Calculated properties

compound; system; theory; remark; a_iso(²⁷Al) [MHz]; axial part b of the aluminum-27 hyperfine interaction (A∥ = A_iso + 2b) [MHz]
alpha-aluminum oxide; tantalum at an interstitial site (Taᵢ), charge +2, spin 1/2, about Ci symmetry, nucleus: Al with 6 O at 1.80 to 2.00 Å, 2.91 Å from the atom with the most spin, mean of 2 alike; r2SCAN on HSE06 geometries; "this charge is never the stable one; the isotropic part lacks core polarization"; 13.1; 0.65
aluminum nitride; pair made of yttrium on the aluminum site and yttrium on the aluminum site (Y_Al–Y_Al), charge -1, spin 1/2, about Cs symmetry, nucleus: Al with 4 N at 1.87 to 1.90 Å, 5.33 Å from the atom with the most spin; r2SCAN on HSE06 geometries; the isotropic part lacks core polarization; 33.5; 1.36